| Crystal | Symmetry | Case | Functional | Remark | Formation energy [eV] |
|---|---|---|---|---|---|
| In4Al4P5Sb3 | Pm | neutral Al vacancy (site 1 of 4), 64-atom cell, from the pure elements | r2SCAN | doubtful | 3.35 |
| WSiC₂ | No. 160 | neutral W vacancy (VW), 28-atom cell, chemical potentials of the pure elements | PBEsol | - | 2.93 |
| La₂CdZnAs₂O₂ | No. 115 | neutral La vacancy (VLa), 32-atom cell, chemical potentials of the pure elements | r2SCAN | - | 8.76 |
| CaPS₃ | - | neutral Ca vacancy (VCa) in a sheet, 40-atom cell, chemical potentials of the pure elements | PBEsol | - | 6.87 |
| HgZn₇SeTe₇ | No. 6 | neutral Te vacancy (VTe) (site 2 of 7), 32-atom cell, chemical potentials of the pure elements | r2SCAN | - | 3.26 |
| MgBi2Te4 | R-3m | neutral Te-on-Bi antisite, 28-atom cell, from the pure elements | optB88-vdW | doubtful: it includes the strain energy of another functional's geometry | 1.40 |
| La3ZnO | Imma | neutral La-on-Zn antisite, 30-atom cell, from the pure elements | optPBE-vdW | doubtful: it includes the strain energy of another functional's geometry | 1.22 |
| Li₂Cd₂PSb | No. 160 | neutral Cd self-interstitial (Cdᵢ), 24-atom cell, chemical potentials of the pure elements | r2SCAN+D4 | doubtful: it includes the strain energy of another functional's geometry | 2.12 |
| LaMnNP | P4/nmm | neutral P vacancy, 32-atom cell, from the pure elements | r2SCAN | doubtful | 4.67 |
| Rb₂MnI₆ | No. 225 | neutral Rb self-interstitial (Rbᵢ), 36-atom cell, chemical potentials of the pure elements | PET-OMat-S (machine-learned potential) | - | -1.99 |
| CaPt6B2 | P-31m | neutral B vacancy, 27-atom cell, from the pure elements | r2SCAN+SOC | doubtful: it includes the strain energy of another functional's geometry | 1.95 |
| HfRh₆Ga | No. 123 | neutral O at an interstitial site (Oᵢ), 32-atom cell, chemical potentials of the pure elements | r2SCAN | - | -1.05 |
| BeH₂ | No. 122 | neutral H self-interstitial (Hᵢ), 48-atom supercell, Be-rich conditions | PBEsol | - | 2.29 |
| InAl6Sb7 | R3m | neutral Sb vacancy (site 1 of 7), 42-atom cell, from the pure elements | r2SCAN+D3(BJ)-ATM | doubtful: it includes the strain energy of another functional's geometry | 4.12 |
| MgFeIr2 | Fm-3m | neutral Ir-on-Mg antisite, 32-atom cell, from the pure elements | PBEsol | - | 1.55 |
| Ca₅Bi₃O₁₂ | No. 189 | neutral Ca vacancy (VCa) (7-fold site), 40-atom cell, chemical potentials of the pure elements | PET-MAD-S 1.6 (machine-learned potential) | - | 7.22 |
| LaY₄Al₅ | No. 123 | neutral Y vacancy (VY) (site 2 of 2), 40-atom cell, chemical potentials of the pure elements | PBEsol | - | 1.97 |
| MgCd₆ZnS₈ | No. 111 | neutral Mg on the Cd site (MgCd) (site 1 of 3), 32-atom cell, chemical potentials of the pure elements | r2SCAN+D4 | doubtful: it includes the strain energy of another functional's geometry | -1.71 |
| Mn₂Zn₅Ga | No. 55 | neutral Mn vacancy (VMn), 32-atom cell, chemical potentials of the pure elements | PBEsol | - | 0.75 |
| CoPdNi₅ | No. 107 | neutral Pd on the Ni site (PdNi) (site 5 of 5), 35-atom cell, chemical potentials of the pure elements | r2SCAN | - | 0.14 |
| Ba₄Cu₃O₆Se | No. 229 | neutral Cu vacancy (VCu), 28-atom cell, chemical potentials of the pure elements | MACE-MPA-0 (machine-learned potential) | - | 0.97 |
| VMoPt₁₄ | No. 123 | neutral Pt vacancy (Vac_{Pt}) (site 4 of 5), 32-atom cell, chemical potentials of the pure elements | HSE06 | doubtful: it includes the strain energy of another functional's geometry | 1.59 |
| Ti₃Ru₈Al₅ | No. 107 | neutral Ru vacancy (VRu) (site 4 of 4), 32-atom cell, chemical potentials of the pure elements | r2SCAN | - | 2.03 |
| layered LiMoO2 | R-3m | neutral Li-on-Mo antisite, 28-atom cell, from the pure elements | optB88-vdW | doubtful: it includes the strain energy of another functional's geometry | -2.75 |